formula, case, theory, remark, threshold recoil energy [eV], ratio of the threshold recoil energy to the frozen-atom removal energy
"fluorine-modified silicon (100) (starting surface: clean, p(2×2) asymmetric dimers, amount added: 16.9 atoms/nm²)", "recoil ejection of SiF3 from the surface, SiF₃ group with 1 Si–Si back-bond and its Si at 0.67 Å below the outermost atom, launched as a whole along the outward normal, 1.18 nm² surface cell, T = 0 K", r2SCAN molecular dynamics, this method missed its lab check on differences between elements' cohesive energies; the threshold for a recoil of one of its atoms alone could be quite different, 3.98, 1.35